Calculated properties

At the r2SCAN+D4 level, a substitutional As impurity at the S site (AsS) (site 3 of 3) in a sheet of N2S3Cl2 (on 1 of 15 sublattice sites) (remark: doubtful) shows a conduction band minimum below the vacuum level of 4.8 eV.

At the hybrid DFT (HSE06) level, the (001) surface of PbAl2TiO6 (space group C2/c) (8.3 Å film) shows a conduction band minimum below the vacuum level of 3.1 eV.

According to DFT (PBEsol), the (010) ordered In0.5Ga0.5As0.75Sb0.25 surface (space group Cm) (10.6 Å slab) has a conduction band minimum below the vacuum level of 4.2 eV.

According to HSE03+SOC, the (100) Na3Tl2Br5 surface (space group C2/m) (12.6 Å slab) has a conduction band minimum below the vacuum level of 3.0 eV.

According to v2-sregTM, the (11-20) Ba2AgAuAs2 surface (space group P-6m2) (9.1 Å slab) has a conduction band minimum below the vacuum level of 2.9 eV.

At the DFT (PBEsol) level, the (001) K2CdGeSe4 surface (space group I-42m) (16.9 Å slab) shows a conduction band minimum below the vacuum level of 5.3 eV.

At the hybrid DFT (HSE06) level, the (100) matlockite-type TbOCl surface (3.9 Å slab) shows a conduction band minimum below the vacuum level of 1.8 eV.

According to DFT (LDA), the (010) CuAlSSe surface (space group Cc) (15.3 Å slab) has a conduction band minimum below the vacuum level of 4.0 eV.

According to DFT (r2SCAN), the (110) BeZnTe2 surface (space group I-42d) (6.2 Å slab) has a conduction band minimum below the vacuum level of 3.8 eV.

According to DFT (LDA), a 2D sheet of ordered Zr0.5Ti0.5S2 (space group P2/m) (2-layer) has a conduction band minimum below the vacuum level of 6.0 eV.

According to DFT (PBEsol), the (110) surface of MgHfPt2Sb2 (space group I-42d) (4.5 Å film) has a conduction band minimum below the vacuum level of 4.0 eV.

At the DFT (r2SCAN) level, the (110) surface of Ga2GeSe (space group I-42d) (8.1 Å film) shows a conduction band minimum below the vacuum level of 3.9 eV.

According to hybrid DFT (HSE06), the (11-20) surface of MgBeZn2Te4 (space group P3m1) (4.2 Å film) has a conduction band minimum below the vacuum level of 2.6 eV.

According to hybrid DFT (HSE06), the (100) surface of YMoO3 (space group Pnma) (11.8 Å film) (remark: not the ground state) has a conduction band minimum below the vacuum level of 2.5 eV.

According to r2SCAN+D3(BJ), the (100) Ca2MgO3 surface (space group Immm) (9.7 Å slab) has a conduction band minimum below the vacuum level of 1.4 eV.

At the MS-PBEl level, the (010) InSb2Se surface (space group P-1) (13.9 Å slab) shows a conduction band minimum below the vacuum level of 3.9 eV.